Calculated properties

At the r2SCAN-D4/SMD//B3LYP-D4 level, the OH⁻-induced splitting of the Si–N bond of the water-solvated silicon nitride cluster Si(NHSiH3)2(NH2)-NHSiH3 (1 M etchant, 3 more waters treated explicitly, associative channel) (remark: this method missed its lab check; ωB97M-V's Si-N barriers are far below those from measured etch rates) shows a Gibbs energy barrier at 25 °C (largest rise from the reactants or any minimum reached first) of 50.4 kJ/mol and a log10 of the Eyring rate per bond in s⁻¹ (25 °C, 1 mol/L of etchant) of 4.0.